According to PBEsol ΔSCF on r²SCAN+rVV10 geometries, a surface Al atom (bonded to 9 Al, and to Si of the adsorbate; 0.1 Å above the adsorbate-free surface's top heavy atom; one of 2 alike) beside the adsorbed product of the step SiH3* → SiH2* + H* (earlier: SiH4 dissociates at its bond to H) on bare Al(111) (coverage 0.91 per nm²) (remark: its lab check passed, but had no case like this; the product may have lower forms) has an Al 2p3/2 core-level binding energy (CLBE, Fermi-level reference, aligned to one measured peak) of 72.60 eV and an Al 2p3/2 chemical shift referenced to the substrate's own Al 2p3/2 line of -0.05 eV.
At the PBEsol ΔSCF on r²SCAN+rVV10 geometries level, an Al atom (bonded to O and 2 C, and to N of the surface) of intact adsorbed AlMe2(OiPr) on Si(100)-(2×1) with every dimer capped by one NH2 and one H, the NH2 groups aligned on one side of the row (adsorbate coverage of 0.85 per nm²) (remark: its lab check passed, but had no case like this; its calibration, in a metal, may not carry over) shows an Al 2p3/2 core-level binding energy (CLBE, from the surface's pre-adsorption vacuum level, aligned to one measured peak) of 76.67 eV.
According to r²SCAN ΔSCF on r²SCAN+rVV10 geometries, a surface Al atom (bonded to 3 O, and to I of the adsorbate; 0.4 Å above the adsorbate-free surface's top heavy atom; one of 3 alike) beside intact adsorbed TiI4 on clean (0001)-oriented α-Al2O3 surface (adsorbate coverage of 0.73 per nm²) (remark: its lab check passed, but had no case like this; partly dissociated, with a bond stretched by over 18%; its calibration, in a metal, may not carry over; at best metastable, as a reacted form is lower) has an Al 2p3/2 core-level binding energy (CLBE, from the surface's pre-adsorption vacuum level, aligned to one measured peak) of 78.74 eV.
At the HSE06 ΔSCF on r²SCAN+rVV10 geometries level, a surface Al atom (bonded to 3 N, and to C of the adsorbate; 1.9 Å below the adsorbate-free surface's top heavy atom) beside intact adsorbed SiMe3(NMe2) on AlN(0001) with a 3:4 ratio of adsorbed F to top-layer Al (adsorbate coverage of 1.00 per nm²) (remark: its lab check passed, but had no case like this; the slab has an unscreened polarization field; the slab's own field lowers the top's lines by roughly 0.55 eV against the substrate's; its calibration, in a metal, may not carry over; a bond of the surface opens) shows an Al 2p3/2 core-level binding energy (CLBE, from the surface's pre-adsorption vacuum level, aligned to one measured peak) of 80.39 eV.